Computed values

## Al2O3 in R-3c, (01-12) cleavage through a layer of substitutional Ca on Al sites, corundum-type structure, 2.05 Ca per nm² or 1 per 2 primitive cells of the plane, neutral cell, cut between atomic planes 1.35 Å apart, with O outermost on both sides
r2SCAN results
remark: not checked against measurements
change in the rigid work of separation per Ca atom (from the pure crystal's): -1.23 eV
peak traction (in rigid separation): 39.5 GPa
relative change in the peak traction (from the pure crystal's): -8.4 %